Crystal	Symmetry	Case	Method	Result
triclinic Cu<sub>2</sub>Al<sub>2</sub>S<sub>2</sub>TeSe	P1, no. 1	-	DFT (LDA)	volume per atom 20.6 Å^3/atom
trigonal Al<sub>6</sub>P<sub>3</sub>AsSb<sub>2</sub>	P3m1, no. 156	+0.5% uniaxial strain along [0001]	DFT (r2SCAN)	volume per atom 23.8 Å^3/atom
MgCd2Zn3O6	P3m1	-	DFT (r2SCAN)	computed min. direct gap 0.492 eV
cubic V<sub>7</sub>Ge	Pm-3, no. 200	-	DFT (PBEsol)	Poisson's ratio (Hill) 0.304; longitudinal wave speed c<sub>L</sub> in a polycrystal 6.800 km s⁻¹; transverse wave speed c<sub>T</sub> in a polycrystalline solid 3.606 km s⁻¹; elastic Debye temperature θ<sub>D</sub> 509.8 K